Computed values

Q: What does r2SCAN + transition-state theory with a kT/h prefactor give for V_O near the a-La2O3/a-SiO2 interface (3.1 Å into the amorphous La2O3 from interface 1, total charge +1, reaction: H in the O vacancy → the vacancy + H on a nearby anion) (remark: one path at one site in one model; a lower spin state wasn't relaxed; not checked against measurements)?
A: The log10 kf (kf in s⁻¹, ZPE-corrected) at 125 °C is -20.2 and the log10 kf (kf in s⁻¹, ZPE-corrected) at 400 °C is -6.5.